unsupported w-AlN(10-10) film (P6_3mc, 6 cation layers), 3×2, bare, 1 Sc for Al per cell (92 Å²), dopants in the cation layer just beneath the outermost one by LDA on r2SCAN+rVV10 geometries (remark: not checked against measurements) -> solution energy (taking up rock-salt ScN and giving off wurtzite AlN) 1.142 eV per Sc, change on doping in the vacuum-level step (face near the dopants minus far face) -0.10 eV
unsupported ultrathin film of alpha-phase Al2O3 (corundum, R-3c) consisting of 7 cation layers parallel to (0001), clean 2×2 slab cell, 1 Sc replacing Al per 78 Å² cell, dopants in the surface cation layer, indices w.r.t. the 4.8 × 4.8 × 13.0 Å cell by PBEsol on r2SCAN+rVV10 geometries (remark: not checked against measurements) -> solution energy (taking up bixbyite Sc2O3 and giving off corundum) 0.339 eV per Sc, change on doping in the vacuum-level step (face near the dopants minus far face) -0.88 eV